{"compound": "MgCr2O4", "space_group": "Fd-3m", "method": "r²SCAN+U", "mean Bader basin volume (Mg) [Å³]": 5.2, "mean Bader basin volume (Cr) [Å³]": 7.6, "mean Bader basin volume (O) [Å³]": 13.0}
{"compound": "YMg2Cr3S8", "space_group": "R-3m", "method": "r2SCAN", "mean Bader basin volume (Y) [Å³]": 13.8, "mean Bader basin volume (Mg) [Å³]": 6.6, "mean Bader basin volume (Cr) [Å³]": 10.0, "mean Bader basin volume (S) [Å³]": 28.3}
{"compound": "C11H10BrF3N2O3S", "space_group": "P-1", "method": "r²SCAN+rVV10", "mean Bader basin volume (C) [Å³]": 10.0, "mean Bader basin volume (H) [Å³]": 6.0, "mean Bader basin volume (O) [Å³]": 18.2, "mean Bader basin volume (N) [Å³]": 12.3, "mean Bader basin volume (S) [Å³]": 4.8, "mean Bader basin volume (Br) [Å³]": 30.9}
{"compound": "C₈H₂₀F₆N₄O₆PRh₂", "space_group": "No. 2", "method": "r²SCAN+rVV10", "mean Bader basin volume (F) [Å³]": 14.7}
{"compound": "K₄Cm₂(CO₃)₃F₄", "space_group": "No. 5", "method": "r2SCAN", "mean Bader basin volume (K) [Å³]": 19.1, "mean Bader basin volume (Cm) [Å³]": 16.6, "mean Bader basin volume (C) [Å³]": 3.5, "mean Bader basin volume (O) [Å³]": 15.3, "mean Bader basin volume (F) [Å³]": 16.2}
{"compound": "Ni₅RhCu₂", "space_group": "No. 71", "method": "r2SCAN", "mean Bader basin volume (Ni) [Å³]": 10.8, "mean Bader basin volume (Rh) [Å³]": 14.4, "mean Bader basin volume (Cu) [Å³]": 10.7}
{"compound": "Rb3MgH5", "space_group": "I4/mcm", "method": "r2SCAN", "mean Bader basin volume (Rb) [Å³]": 29.9, "mean Bader basin volume (Mg) [Å³]": 7.2, "mean Bader basin volume (H) [Å³]": 18.9}
{"compound": "Y3Mg11", "space_group": "Immm", "method": "r2SCAN", "mean Bader basin volume (Y) [Å³]": 22.9, "mean Bader basin volume (Mg) [Å³]": 25.4}